First-principles data

compound; case; method; remark; energy relative to the antipolar Pbca film [meV per formula unit]
P42/nmc tetragonal ZrO₂, Gd on 12.5% of cation sites, compensating O vacancies on 3.12% of O sites; lattice-matched to the polar phase's (111) plane under -2% biaxial strain, own minimum-energy orientation, cation disorder from a single Zr₂₈Gd₄O₆₂ SQS; r2SCAN; the same calculation in r2SCAN+rVV10 missed its lab check; -44.2